Computed values

1. URuGa$_{5}$ intermetallic in P4/mmm, under +3.6% shear between [110] and [001]: PBEsol+SOC (remark: not the ground state; doubtful) D(E) averaged from about 0.2 eV below to about 0.2 eV above E$_{F}$ 0.932 states/eV per atom, largest on-site spin moment 0.652 μ_B, max. abs. orbital moment on a single atom 0.592 μ_B
2. PdAgSn$_{6}$ intermetallic in P$\bar{1}$: SOGGA D(E) averaged from about 0.2 eV below to about 0.2 eV above E$_{F}$ 0.425 states/eV per atom
3. vanadium molybdenum germanide V$_{2}$MoGe$_{2}$ in P4/mbm, +2% (110) biaxial strain, out-of-plane dimension fixed: hybrid DFT (HSE06) D(E) averaged from about 0.2 eV below to about 0.2 eV above E$_{F}$ 0.545 states/eV per atom, strain energy 15.40 meV per atom, mean biaxial stress (tension positive) 8.266 GPa
4. hafnium vanadium molybdenum nitride HfVMo$_{2}$N$_{2}$ in Amm2: r2SCAN+SOC D(E) averaged from about 0.2 eV below to about 0.2 eV above E$_{F}$ 0.652 states/eV per atom
5. Pd₃TeSSe₄ in P3m1: hybrid DFT (HSE06) D(E) averaged from about 0.2 eV below to about 0.2 eV above E$_{F}$ 0.309 states/eV per atom
6. Pd$_{2}$CuSn$_{4}$ intermetallic in R$\bar{3}$m: WC D(E) averaged from about 0.2 eV below to about 0.2 eV above E$_{F}$ 0.376 states/eV per atom
7. FePd$_{4}$Mn$_{4}$ intermetallic in C2/m: DFT (PBEsol) (remark: not the ground state) D(E) averaged from about 0.2 eV below to about 0.2 eV above E$_{F}$ 0.861 states/eV per atom, spin polarisation in the vicinity of the Fermi level -57.40 %, largest on-site spin moment 3.695 μ_B
8. indium aluminum phosphide In$_{2}$AlP$_{3}$ in I4/mmm, in the unit cell of In$_{2}$AlAs$_{3}$: BLYP D(E) averaged from about 0.2 eV below to about 0.2 eV above E$_{F}$ 0.549 states/eV per atom
9. Nb$_{2}$WMo$_{4}$ intermetallic in Fmm2, [010] axis strained uniaxially by +3.6%: DFT (PBEsol) D(E) averaged from about 0.2 eV below to about 0.2 eV above E$_{F}$ 0.556 states/eV per atom, strain energy 15.11 meV per atom, uniaxial stress (tension positive) 8.424 GPa
10. CoIn$_{2}$Ni$_{2}$ intermetallic in I4mm: hybrid DFT (HSE06) D(E) averaged from about 0.2 eV below to about 0.2 eV above E$_{F}$ 0.331 states/eV per atom, spin polarisation in the vicinity of the Fermi level -11.22 %, largest on-site spin moment 1.830 μ_B
11. Ta$_{4}$V$_{5}$ intermetallic in I4/mmm: SCAN D(E) averaged from about 0.2 eV below to about 0.2 eV above E$_{F}$ 1.518 states/eV per atom
12. BaZn2Si in Pmmn: HSEsol D(E) averaged from about 0.2 eV below to about 0.2 eV above E$_{F}$ 0.252 states/eV per atom, energy difference ΔE with respect to the R3m phase -25.58 meV per atom
13. cobalt palladium boride CoPdB$_{2}$ in Pmc2$_{1}$, in the unit cell of CoNiB$_{2}$: hybrid DFT (HSE06) D(E) averaged from about 0.2 eV below to about 0.2 eV above E$_{F}$ 0.342 states/eV per atom
14. MgMoF6 in Fm-3m: DFT (r2SCAN) D(E) averaged from about 0.2 eV below to about 0.2 eV above E$_{F}$ 0.866 states/eV per atom, spin polarisation in the vicinity of the Fermi level 100 %, largest on-site spin moment 1.757 μ_B
15. cobalt zirconium nitride CoZr$_{4}$N$_{5}$ in I4/m: hybrid DFT (HSE06) (remark: not the ground state) D(E) averaged from about 0.2 eV below to about 0.2 eV above E$_{F}$ 0.157 states/eV per atom, spin polarisation in the vicinity of the Fermi level 11.83 %, largest on-site spin moment 2.151 μ_B
16. Ti$_{7}$Pb intermetallic in I4/mmm: DFT (PBEsol) D(E) averaged from about 0.2 eV below to about 0.2 eV above E$_{F}$ 1.360 states/eV per atom